DFT results

| formula | symmetry | theory | ΔE_mix vs. I41/amd Ti₂N and I41/amd Ti₂C [meV atom⁻¹] |
|---|---|---|---|
| Ti₄CN | F222 | MACE-MPA-0 (machine-learned potential) | 4.573 |